{"compound": "TaPd8Zn2", "space_group": "#12", "method": "r2SCAN", "V_zz(Ta) [×10²¹ V/m²]": -2.46, "electric field gradient asymmetry η at the tantalum nucleus": 0.78, "magnitude of C_Q(Ta) [MHz]": 189, "highest Ta NQR frequency [MHz]": 37.8, "V_zz(Zn) [×10²¹ V/m²]": -1.85, "electric field gradient asymmetry η at the zinc nucleus": 0.28}
{"compound": "Li3CuP3", "space_group": "#12", "method": "r2SCAN", "V_zz(Cu) [×10²¹ V/m²]": -1.67, "electric field gradient asymmetry η at the copper nucleus": 0.72, "magnitude of C_Q(Cu) [MHz]": 8.88, "highest Cu NQR frequency [MHz]": 4.81}
{"compound": "PbNiF6", "space_group": "R-3", "method": "r2SCAN+U", "V_zz(F) [×10²¹ V/m²]": 15.5, "electric field gradient asymmetry η at the fluorine nucleus": 0.28}
{"compound": "C12H17NS", "space_group": "#4", "method": "r2SCAN+rVV10", "V_zz(N) [×10²¹ V/m²]": -9.88, "electric field gradient asymmetry η at the nitrogen nucleus": 0.20, "magnitude of C_Q(N) [MHz]": 4.88, "highest N NQR frequency [MHz]": 3.91, "V_zz(S) [×10²¹ V/m²]": -24.9, "electric field gradient asymmetry η at the sulfur nucleus": 0.65}